r2SCAN gives Na6Te5 (Imm2, no. 44) (element: Te) an avg. screening shift (Te 3d5/2) of 0.96 eV.